| crystal | symmetry | case | functional | remark | enthalpy of formation [eV per atom] |
|---|---|---|---|---|---|
| Nb2MoWSe8 | Pm | - | BEEF-vdW | doubtful: it includes the strain energy of another functional's geometry | -0.67 |
| CrMoCN | P3m1 | - | BEEF-vdW | doubtful: it includes the strain energy of another functional's geometry | -0.19 |
| Al4P2BiAs | I-4 | - | PBEsol+D3(BJ) | - | -0.26 |
| RbLiCl2 | P4/nmm | - | r2SCAN | - | -2.15 |
| Ag₂CdSiSeTe₃ | P1 | - | HSE06 | - | -0.32 |
| Sc₆AlN₇ | C2/m | - | r2SCAN+D3(BJ) | - | -2.11 |
| Cu₃Al₅ | C2/m | - | r2SCAN | - | -0.11 |
| Po₂SO₃ | Pn3̄m | - | r2SCAN | doubtful | -0.32 |
| Si8Se3S | Cm | - | BEEF-vdW | - | -0.19 |
| Hf3Ru3Ge2Si | P-62m | - | LDA | doubtful: it includes the strain energy of another functional's geometry | -0.88 |
| MnCu2Ge | Cmcm | - | LDA | doubtful: it includes the strain energy of another functional's geometry | 0.12 |
| Sc₅MnCu₄ | P4/mmm | - | MACE-MPA-0 (machine-learned potential) | - | -0.21 |
| InAlO3 | Cmc21 | - | rev-vdW-DF2 | - | -2.38 |
| BaZnIn3 | I4mm | - | PBEsol | - | -0.39 |
| InAsS₃ | Immm | - | PBEsol | doubtful: it relaxed to a cell whose proportions differ from the given one's by over 8% | -0.03 |
| HfZr₄BN₄ | Cm | - | PBEsol | - | -1.73 |
| Ca₂PdIn | P4/mmm | - | HSE06 | doubtful: it includes the strain energy of another functional's geometry | -0.60 |
| Rh₃In | Pmmn | - | r2SCAN | - | -0.18 |
| Hf₂Zr₃TiFeSe₂ | Cm | - | PET-OMat-S (machine-learned potential) | - | -0.58 |
| ZrTiNb2N4 | P3m1 | - | r2SCAN+D3(BJ)-ATM | - | -1.61 |
| ordered Ta₁.₅Nb₁.₅Mo | R3̄m | - | PET-OMat-S (machine-learned potential) | - | -0.04 |
| Sc3RhGaAl2SnGe | Pm | - | N12 | doubtful: it includes the strain energy of another functional's geometry | -0.82 |
| Nb₂Mo₂Co₃ | P3m1 | - | PET-OMat-S (machine-learned potential) | - | -0.06 |
| Y2Pt6Si | R-3m | - | PET-OMAD-S (machine-learned potential) | - | -1.09 |
| Mo₆MnFeAl₄C₄ | Cm | - | r2SCAN | - | -0.17 |
| LiBaGaP₂ | C2/m | - | PBEsol | - | -0.81 |
| Zn₂Ge₂Sb₃As | C2 | - | HSE06 | - | -0.10 |
| Ge₆TeSe₅ | Cm | - | rev-vdW-DF2 | - | -0.29 |
| ordered Mg₀.₂₅Cd₀.₇₅B₂ | P6/mmm | - | OFR2 | - | 0.32 |
| Ti5Mn4Co | P4/mmm | - | BLYP | doubtful: it includes the strain energy of another functional's geometry | -0.32 |
| VRh₃ | Pm3̄m | - | r2SCAN+D3(BJ) | doubtful: it includes the strain energy of another functional's geometry | -0.42 |
| Ta₂ReS₅Se | Cm | sheet, layer number N = 1 | LDA | doubtful: it includes the strain energy of another functional's geometry | -1.07 |